First-principles data

According to optB88-vdW//r2SCAN+rVV10, the reaction MoOCl3* + H2 → MoHOCl2* + HCl on methylated amorphous SiO2 (a model of SiOCH), with 2.8 Si-CH3 and 1.4 OH per nm², carrying the product of O-H* + MoOCl4 → O-MoOCl3* + HCl (1.45 nm² cell) (remark: not checked against measurements; one patch of a glass that a learned potential made; the reference surface relaxed to a lower form; the slab may have a lower form) has an activation barrier (from the adsorbed state) of 1.29 eV, a transition-state energy (relative to the separated reactants) of 1.17 eV, a reaction energy (from the separated reactants to the adsorbed products) of 0.68 eV, a reaction energy (from the separated reactants to the separated products) of 0.93 eV and a desorption energy of the gaseous product of 0.25 eV.
At the ωB97M-V//r2SCAN+rVV10 level, the reaction SiCl4 → SiCl3* + Cl* (opening one of the surface's Si-Si bonds) on Si(100)-(2×1) with H-Si-Si-H surface dimers (one H per dimer atom) (1.18 nm² cell) (remark: r2SCAN+rVV10 missed its lab check on barriers; other bonds change too) shows an activation barrier (from the adsorbed state) of 2.35 eV and a transition-state energy (relative to the separated reactants) of 1.95 eV.